DFT results

Formula & Case & Method & Remark & Electrostatic potential step at s = 0.29 Å (vacuum above minus below) [V] & Electrostatic potential step at s = 0.59 Å (vacuum above minus below) [V] & Electrostatic potential step at s = 0.88 Å (vacuum above minus below) [V] & Electrostatic potential step at s = 1.19 Å (vacuum above minus below) [V] & Electrostatic potential step at s = 1.49 Å (vacuum above minus below) [V] & Electrostatic potential step at s = 1.8 Å (vacuum above minus below) [V] \\
\hline
α-In$_{2}$Se$_{3}$-type In$_{2}$Te$_{3}$ monolayer & uniform polarization reversal at fixed lattice, starting with the fourfold metal below and sixfold above, s is the path length over all atoms & r2SCAN+rVV10 & not checked against measurements & -1.01 & -0.97 & -0.93 & -0.86 & -0.76 & -0.64 \\